Computed values

MACE-MPA-0 (machine-learned potential) run on hexagonal Zr3PdNiCuAl3 in P-6 finished: elastic stiffness coefficient c44 = 71.24 GPa, VRH Poisson's ratio = 0.330, vL (polycrystal) = 5.371 km s⁻¹, polycrystalline shear wave velocity = 2.707 km s⁻¹, elastic-constant Debye temperature TD = 352.4 K